| formula | case | theory | remark | result |
|---|---|---|---|---|
| isolated system of one neutral yttrium atom and one neutral barium atom | lowest electronic state found, spin-unrestricted | scalar-relativistic CCSD(T) | less sure, as one determinant describes the pair poorly; unlike r2SCAN's | net number of unpaired electrons at 2.2 Å 1; net number of unpaired electrons at 2.4 Å 1 |
| EtOH adsorbed on bare NiSi(010), in the setting Pnma, whose b is the shortest axis | coverage 0.89 per nm², intact | r²SCAN+rVV10 | the thin slab distorts; the surface is metastable, as it has a lower form | slab deformation energy 0.06 eV; deformation energy of the adsorbate 0.15 eV; ΔE_int of the deformed adsorbate and slab -1.41 eV; non-local dispersion part of the adsorption energy -0.28 eV |
| TiN(100)-supported Ta_5 cluster (bare support) | lowest form found, unreacted with the surface | r²SCAN+rVV10 | this method missed its lab check | binding energy per atom relative to isolated adatoms (positive = bound) 2.17 eV; formation energy per metal atom (reference: bulk metal) 1.95 eV; Eb = (E_slab + n E_atom − E_cluster/slab)/n 6.35 eV; ΔE of fission into supported clusters of size 3 and 2 3.61 eV |
| amorphous Al2O3 surface with an OH density of 7.2 nm⁻² | reaction CH3S* + H* → MeSH at a full inhibitor layer of methanethiol (bound by MeSH + OH* → CH3S* + H2O; 4.5 per nm²), 1.11 nm² cell | ωB97M-V//r²SCAN+rVV10 | r2SCAN+rVV10 missed its lab check on layers' densities and losses; one patch of a glass that a learned potential made; the slab has a lower form | reaction energy with products adsorbed 0.79 eV; reaction energy with products at infinite separation 1.89 eV; desorption energy of the gaseous by-product 1.09 eV |